formula & system & functional & remark & defect level (+2/-2) measured from the valence band edge of monoclinic HfO$_2$ [eV] \\
\hline
interstitial O near the interface of monoclinic HfO2(001) on amorphous SiO2 & 5.5 Å into the amorphous SiO2 from interface 1, bonded to 1 O at charge +2, bonded to 2 Si at charge -2 & r2SCAN & one site in one model; includes a wider rearrangement of the stack; the defect moves or rebonds away from this site; not converged with the cell's size; its depth differs with its charge; the same calculation in HSE06 missed its lab check & 1.24 \\